First-principles data

Q: What does r²SCAN+U give for CsI6In2Pu (space group P1)?
A: The m(Pu) is 4.94 μB.

Task: estimate the r²SCAN+U result for Br3F5Pu3 (space group P-62m).
Answer: m(Pu) 4.72 μB

Q: What does r²SCAN+rVV10 give for C8H16CuN8Ni (space group P-1)?
A: The m(Cu) is 0.64 μB.

Task: estimate the r2SCAN result for CuMnFeTe4 (space group P4122).
Answer: m(Cu) -0.09 μB, m(Mn) 3.90 μB and m(Fe) 2.83 μB

Q: What does r²SCAN+rVV10 give for Br5ClIrRb2 (space group I4mm)?
A: The m(Ir) is 0.50 μB and the m(Cl) is 0.04 μB.

Q: What does r²SCAN+rVV10 give for PtRu2(NH3)10Cl10 (space group C2/m)?
A: The m(Ru) is 0.67 μB.

Task: estimate the r²SCAN+U result for Ag2MnO6P (space group C2/m).
Answer: m(Ag) -0.21 μB and m(Mn) 2.57 μB

Task: estimate the r²SCAN+rVV10 result for BaNpS3 (space group Pnma).
Answer: m(Np) 2.90 μB

Q: What does r2SCAN give for Yb2RhRuO6 (space group C2/m)?
A: The m(Yb) is 0.64 μB, the m(Rh) is 0.06 μB and the m(Ru) is 0.92 μB.

Task: estimate the r2SCAN result for CuLa2MnSe5 (space group Cmc21).
Answer: m(Cu) -0.18 μB and m(Mn) 4.21 μB

Q: What does r2SCAN give for CaGe2NbO7 (space group C2)?
A: The m(Nb) is 0.47 μB.

Q: What does r2SCAN give for Fe3Ga (space group I4/mmm)?
A: The m(Ga) is -0.11 μB.

Task: estimate the r²SCAN+rVV10 result for CrS8Tl3U3 (space group R-3m).
Answer: m(Cr) 3.06 μB and m(U) 2.26 μB

Task: estimate the r²SCAN+rVV10 result for C5H18CeClO10 (space group P-1).
Answer: m(Ce) 0.95 μB

Task: estimate the r2SCAN result for B2HfMn3 (space group P6/mmm).
Answer: m(Hf) -0.30 μB, m(Mn) 2.05 μB and m(B) -0.16 μB

Q: What does r²SCAN+U give for Br6NaNpSn (space group P-31c)?
A: The m(Np) is 3.77 μB.

Task: estimate the r²SCAN+rVV10 result for Se3SnU (space group P21/m).
Answer: m(U) 2.00 μB

Task: estimate the r2SCAN result for MnCu2Al3 (space group P4/mmm).
Answer: m(Mn) 3.02 μB

Task: estimate the r2SCAN result for CaPu2Se4 (space group I-42d).
Answer: m(Pu) 4.87 μB and m(Se) -0.08 μB

Q: What does r2SCAN give for CrMnNa2Se4 (space group P2/m)?
A: The m(Mn) is 4.01 μB and the m(Cr) is 2.95 μB.

Q: What does r²SCAN+U+rVV10 give for Br9Cu2K3Ni (space group P-3m1)?
A: The m(Cu) is -0.41 μB and the m(Ni) is 1.50 μB.

Q: What does r2SCAN give for Fe2Rh4InGa (space group P4/mmm)?
A: The m(Rh) is 0.59 μB.

Task: estimate the r²SCAN+U result for K2Cu3CoF12 (space group P-1).
Answer: m(Co) 3.03 μB

Task: estimate the r2SCAN result for LaO6PtRa2 (space group Fm-3m).
Answer: m(Pt) 0.35 μB and m(O) 0.09 μB